According to LAK on r2SCAN geometries, a Zn atom (bonded to 4 O; 3.21 Å from the defect) at interstitial H (charge -1; as H on metal; nearest metals In at 1.8 Å, In at 2.0 Å, In at 3.0 Å, Ga at 3.0 Å and Zn at 3.2 Å) in amorphous mixed oxide of indium, gallium and zinc in the atomic proportions 2:1:2 (remark: such values missed their lab check; a learned potential made the glass; usually not the lowest form at this charge) has a ⁶⁷Zn C_Q of -17.9 MHz.
According to r2SCAN, a Zn atom (bonded to 4 O; 3.27 Å from the defect) at interstitial H (charge +1; as a hydroxyl; nearest metals Zn at 2.5 Å, Zn at 2.7 Å, Zn at 2.8 Å, Ga at 2.8 Å and Ga at 3.1 Å) in amorphous Ga-Zn oxide (Ga:Zn = 1:2) (remark: such values missed their lab check; a learned potential made the glass; includes a lasting rearrangement of the glass) has a ⁶⁷Zn C_Q of 23.1 MHz and a quadrupole asymmetry parameter η of 0.38.
According to r2SCAN, a Zn atom (bonded to 6 O; to 4 O without the defect; 3.64 Å from the defect) at interstitial H (charge -1; as H on metal; nearest metals In at 1.8 Å, In at 1.9 Å, Ga at 3.1 Å, Ga at 3.2 Å and Zn at 3.4 Å) in amorphous-phase InGaZnO₄ (remark: such values missed their lab check; a learned potential made the glass; usually not the lowest form at this charge; includes a lasting rearrangement of the glass) has a ⁶⁷Zn C_Q of -12.0 MHz and a quadrupole asymmetry parameter η of 0.59.
At the r2SCAN level, a Zn atom (bonded to 3 O and 1 H; to 4 O without the defect; 1.83 Å from the defect) at an O vacancy holding one H (charge +1; as H on metal; the missing O was bonded to 2 Ga and 2 Zn; nearest metals Ga at 1.8 Å, Zn at 2.0 Å, Ga at 2.5 Å, Zn at 2.7 Å and Zn at 2.9 Å) in amorphous ternary oxide containing gallium and zinc in a mole ratio of 1 to 1 (remark: such values missed their lab check; a learned potential made the glass) shows a ⁶⁷Zn C_Q of 28.5 MHz and a quadrupole asymmetry parameter η of 0.88.
According to LAK on r2SCAN geometries, a Zn atom (bonded to 5 O; 2.87 Å from the defect) at an O vacancy holding one H (charge +1; as H on metal; the missing O was bonded to 4 In; nearest metals In at 2.2 Å, In at 2.3 Å, In at 2.5 Å, In at 2.7 Å and Zn at 2.9 Å) in amorphous In-Zn oxide (In:Zn = 5:1) (remark: such values missed their lab check; a learned potential made the glass; the sign means little, as η is near 1) has a ⁶⁷Zn C_Q of 25.4 MHz.
According to LAK on r2SCAN geometries, a Zn atom (bonded to 4 O at 1.94 to 2.02 Å) in amorphous ternary oxide containing indium and zinc in a mole ratio of 1 to 3 (non-defective cell, melt-quench realization 3) (remark: such values missed their lab check; a learned potential made the glass) has a ⁶⁷Zn C_Q of 16.5 MHz.
According to LAK on r2SCAN geometries, a Zn atom (bonded to 5 O; 2.26 Å from the defect) at interstitial H (charge +1; as a hydroxyl; nearest metals Zn at 2.3 Å, Zn at 2.4 Å, Zn at 2.4 Å, In at 2.5 Å and Ga at 3.0 Å) in amorphous mixed oxide of indium, gallium and zinc in the atomic proportions 4:2:3 (remark: such values missed their lab check; a learned potential made the glass) has a ⁶⁷Zn C_Q of 10.2 MHz.
At the r2SCAN level, a Zn atom (bonded to 3 O; 2.74 Å from the defect) at an O vacancy (charge 0; the missing O was bonded to 4 Zn; nearest metals Zn at 1.6 Å, Zn at 1.7 Å, Zn at 1.8 Å, Zn at 1.9 Å and Zn at 2.7 Å) in amorphous In-Ga-Zn oxide (In:Ga:Zn = 1:3:6) (remark: such values missed their lab check; a learned potential made the glass) shows a ⁶⁷Zn C_Q of 45.5 MHz and a quadrupole asymmetry parameter η of 0.71.
According to r2SCAN with semicore states, a Zn atom (bonded to 5 O at 2.01 to 2.17 Å) in amorphous In-Ga-Zn oxide (In:Ga:Zn = 5:1:6) (defect-free, quenched sample 4) (remark: such values missed their lab check; a learned potential made the glass) has a ⁶⁷Zn C_Q of 18.6 MHz.
According to HSE06 on r2SCAN geometries, a Zn atom (bonded to 4 O at 1.88 to 2.04 Å) in amorphous In-Ga-Zn oxide (In:Ga:Zn = 1:1:4) (defect-free, quenched sample 4) (remark: such values missed their lab check; a learned potential made the glass) has a ⁶⁷Zn C_Q of 24.8 MHz.
According to r2SCAN with semicore states, a Zn atom (bonded to 4 O at 1.84 to 2.08 Å) in amorphous mixed oxide of indium, gallium and zinc in the atomic proportions 2:1:3 (non-defective cell, melt-quench realization 2) (remark: such values missed their lab check; a learned potential made the glass) has a ⁶⁷Zn C_Q of -26.5 MHz.
At the LAK on r2SCAN geometries level, a Zn atom (bonded to 4 O; 3.57 Å from the defect) at an O vacancy holding one H (charge +1; as H on metal; the missing O was bonded to 3 In; nearest metals In at 2.1 Å, In at 2.2 Å, In at 2.9 Å, In at 3.5 Å and Zn at 3.6 Å) in amorphous ternary oxide containing indium and zinc in a mole ratio of 1 to 5 (remark: such values missed their lab check; a learned potential made the glass) shows a ⁶⁷Zn C_Q of 15.9 MHz.
At the r2SCAN level, a Zn atom (bonded to 4 O; 3.26 Å from the defect) at an O vacancy holding two H (charge 0; as two H on metals; the missing O was bonded to 2 In and 1 Ga; nearest metals In at 1.8 Å, Ga at 1.8 Å, In at 2.3 Å, Ga at 3.1 Å and Ga at 3.2 Å) in amorphous In-Ga-Zn oxide (In:Ga:Zn = 1:3:2) (remark: such values missed their lab check; a learned potential made the glass) shows a ⁶⁷Zn C_Q of 23.8 MHz and a quadrupole asymmetry parameter η of 0.72.
At the HSE06 on r2SCAN geometries level, a Zn atom (bonded to 4 O at 1.93 to 2.01 Å) in amorphous mixed oxide of indium, gallium and zinc in the atomic proportions 1:1:2 (non-defective cell, melt-quench realization 6) (remark: such values missed their lab check; a learned potential made the glass) shows a ⁶⁷Zn C_Q of 23.4 MHz.
According to LAK on r2SCAN geometries, a Zn atom (bonded to 4 O; 3.92 Å from the defect) at an O vacancy (charge +2; the missing O was bonded to 4 Zn; nearest metals Zn at 2.1 Å, Zn at 2.3 Å, Zn at 2.3 Å, Zn at 2.4 Å and Zn at 2.9 Å) in amorphous ternary oxide containing gallium and zinc in a mole ratio of 1 to 5 (remark: such values missed their lab check; a learned potential made the glass; the sign means little, as η is near 1) has a ⁶⁷Zn C_Q of 15.3 MHz.
According to LAK on r2SCAN geometries, a Zn atom (bonded to 4 O at 1.92 to 2.01 Å) in amorphous In-Ga-Zn oxide (In:Ga:Zn = 2:1:1) (defect-free, quenched sample 3) (remark: such values missed their lab check; a learned potential made the glass) has a ⁶⁷Zn C_Q of 27.0 MHz.
At the r2SCAN level, a Zn atom (bonded to 4 O at 1.88 to 2.09 Å) in amorphous mixed oxide of indium, gallium and zinc in the atomic proportions 1:2:1 (non-defective cell, melt-quench realization 1) (remark: such values missed their lab check; a learned potential made the glass) shows a ⁶⁷Zn C_Q of 50.7 MHz and a quadrupole asymmetry parameter η of 0.63.
According to r2SCAN, a Zn atom (bonded to 4 O; 3.92 Å from the defect) at an O vacancy (charge 0; the missing O was bonded to 2 In and 2 Zn; nearest metals In at 1.5 Å, Zn at 1.9 Å, In at 2.6 Å, Zn at 3.0 Å and Zn at 3.0 Å) in amorphous In-Zn oxide (In:Zn = 1:2) (remark: such values missed their lab check; a learned potential made the glass) has a ⁶⁷Zn C_Q of 33.0 MHz and a quadrupole asymmetry parameter η of 0.47.
According to r2SCAN, a Zn atom (bonded to 4 O; 3.00 Å from the defect) at interstitial H (charge +1; as a hydroxyl; nearest metals Zn at 2.3 Å, Zn at 2.4 Å, In at 2.6 Å, In at 2.6 Å and In at 2.8 Å) in amorphous mixed oxide of indium, gallium and zinc in the atomic proportions 3:1:2 (remark: such values missed their lab check; a learned potential made the glass) has a ⁶⁷Zn C_Q of 28.1 MHz and a quadrupole asymmetry parameter η of 0.12.
According to LAK on r2SCAN geometries, a Zn atom (bonded to 4 O; 3.90 Å from the defect) at an O vacancy holding two H (charge +2; as one H on metal and a hydroxyl; the missing O was bonded to 3 In and 1 Zn; nearest metals In at 2.0 Å, In at 2.5 Å, In at 2.6 Å, Zn at 2.6 Å and In at 3.6 Å) in amorphous mixed oxide of indium, gallium and zinc in the atomic proportions 5:1:3 (remark: such values missed their lab check; a learned potential made the glass) has a ⁶⁷Zn C_Q of 25.3 MHz.